Computed values

CuMgCl<sub>3</sub> [P2<sub>1</sub>/m] was studied in r2SCAN+rVV10, where its convex hull distance ΔE<sub>hull</sub> equals 42 meV/atom, its cohesion energy equals 3.53 eV atom⁻¹ and its density equals 3.10 g/cc.